CuSbSe (Pnma, No. 62) by PET-OMAD-S (machine-learned potential) => bulk modulus B 56 GPa
HgSiF₆ (R-3, No. 148), in the unit cell of HgGeF₆ by r2SCANh+SOC => calculated smallest direct gap 4.959 eV
gallium indium antimonide (Ga₄InSb₅) (Imm2, No. 44) by r2SCAN-L (remark: doubtful: the gap is so narrow that the bands may be crossed or inverted) => calculated smallest direct gap 0.071 eV
LaY3Sb2Se2 (Pm), -0.5% biaxial strain in the (100) plane by PET-OMAD-S (machine-learned potential) (remark: without LO-TO splitting) => highest Γ-point phonon frequency 189 cm^-1
francium silver gold sulfide (Fr₂Ag₅AuS₄) (C2/m, No. 12) by DD-PBE0 => calculated band gap 3.2 eV
AlSiO3 (P-31m), on the lattice of InSiO3 by HSE06 => calculated smallest direct gap 3.947 eV
MgSiAsP (I212121) by PBEsol => bulk modulus B 68 GPa
cobalt niobium oxide (Co₃Nb₂O₈) (P-1, No. 2) by PBEsol => lowest zone-center optical phonon frequency (negative if imaginary) 93.43 cm^-1
Cs₂SeCl₄Br₂ (I4/mmm, No. 139), ε_biax = -1.5% in the (001) plane by DSH => calculated smallest direct gap 4.258 eV
TiRu6P4 (P-6m2) by PBEsol => lowest zone-center optical phonon frequency (negative if imaginary) 39.77 cm^-1
Ba-Sr-Cd-Zn compound BaSrCd₂Zn₂ (P-3m1, No. 164) by PET-OMAD-S (machine-learned potential) => average volume per atom 28 A^3/atom
Rb4SSe (P4/mmm), -1% biaxial strain in the (001) plane by r²SCAN => low-frequency dielectric constant 6
calcium cadmium bromide (Ca₂CdBr₆) (C2/m, No. 12) by SevenNet-l3i5+D3(BJ) (machine-learned potential) => Voigt–Reuss–Hill shear modulus 7.58 GPa, Young's modulus (Voigt–Reuss–Hill average) 19.45 GPa, maximum zone-centre phonon frequency ω_max of the modelled cell 223.5 cm^-1, νH 0.283
calcium platinum selenide (CaPtSe₆) (P-1, No. 2) by TASK => effective mass of electrons 0.22 m₀
zinc-blende CdTe (F-43m), +1% uniaxial strain along [111], other dimensions held by DD-RSH-CAM => calculated smallest direct gap 1.498 eV; vs observed: unstrained CdTe (cubic, F-43m): band gap 1.45 eV
Tl2SBr6 (Fm-3m) by r²SCAN => maximum zone-centre phonon frequency ω_max of the modelled cell 294.6 cm^-1